With r²SCAN, we obtain for yttrium on a lattice site in cubic diamond (carbon) (in the q = +1 charge state) (remark: rough, as its electronic state depends on the k-points; rough, as a distortion around the defect is nearly unstable; its structure depends on the supercell's size) a stretching force constant between Y and C (the nearest C) of 24.8 eV/Å², a stretching force constant between Y and C (the 2nd to 3rd nearest C) of 25.6 eV/Å² and a stretching force constant between Y and C (the 4th nearest C) of 24.9 eV/Å².